When the (010) surface of In2AlPAs2 in Cm (6.2 Å film) is calculated with PBE, the electron affinity χ is 4.5 eV.

When the zinc-blende gallium nitride (110) surface (6.3 Å film) is calculated with LDA, the electron affinity χ is 4.4 eV. In the lab, GaN (P63mc) shows an electron affinity of 4.06 eV (approximate).

We ran PBEsol on the (100) surface of ZrO2 in P42/nmc (7.2 Å film) and found that its electron affinity χ is 2.5 eV. Experimentally, ZrO2 (phase not stated) has an electron affinity of 2.07 eV.

We ran PBE on the monoclinic ordered In0.5Ga0.5As (010) surface in No. 8 (6.3 Å film) and found that its electron affinity χ is 4.5 eV.

When the zinc telluride (110) surface (4.2 Å film) is calculated with LDA, the electron affinity χ is 3.2 eV. Experimentally, ZnTe (F-43m) has an electron affinity of 3.5 eV (approximate value).

When the rhombohedral NaNCO (11-20) surface in No. 160 (8.6 Å film) is calculated with r²SCAN, the electron affinity χ is 1.3 eV.

We ran PBE+D3 on the orthorhombic GaB2As3 (100) surface in No. 44 (3.6 Å film) and found that its electron affinity χ is 3.9 eV.

When the chalcopyrite copper gallium diselenide (110) surface (6.0 Å film) is calculated with LDA, the electron affinity χ is 4.8 eV. Experiment gives CuGaSe2 (I-42d) an electron affinity of 4 eV.

When the (110) surface of Lu2Si2O7 in C2/m (15.8 Å film) is calculated with PBEsol, the electron affinity χ is 2.5 eV.

When a two-dimensional (2D) nanosheet of Ga8Se5TeS2 is calculated with MS2 (remark: doubtful), the electron affinity χ is 3.6 eV.

When a sheet of Bi3SbTe3Se3 is calculated with HSE06, the electron affinity χ is 4.7 eV.

We ran PBEsol on the rhombohedral GST124 (0001) surface in No. 166 (12.9 Å film) and found that its electron affinity χ is 4.0 eV.